Simulation summary

When monoclinic NaPbSbS$_{3}$ (space group Cm) is calculated with r2SCAN with spin-orbit coupling, the single-axis share of the spin texture at the conduction band minimum in r²SCAN is 60 %, the r2SCAN spin splitting at the conduction band minimum is 43 meV, the r2SCAN spin splitting at the valence band maximum is 31 meV, the CBM Rashba splitting parameter calculated with r²SCAN is 0.81 eV Å and the ΔE$_{valley}$ (VBM, r2SCAN) is 0.000 meV. When monoclinic PtP$_{2}$H$_{2}$ (space group P2$_{1}$/c) is calculated with r2SCAN+rVV10 (remark: without LO-TO splitting), the highest Γ-point phonon frequency is 1977 cm-1.